{"compound": "V_Si near the interface of SiO2 on the polar faces of 4H-SiC", "system": "SiO2 on Si-face 4H-SiC(0001), interface 1, 5.8 Å deep in the 4H-SiC, site with 4 C neighbours", "method": "TASK", "remark": "one site in one model; a metastable level in HSE06; the same calculation in HSE06 missed its lab check", "Fermi level above the 4H-SiC VBM at which charge states -1 and -2 have equal formation energy [eV]": 2.00}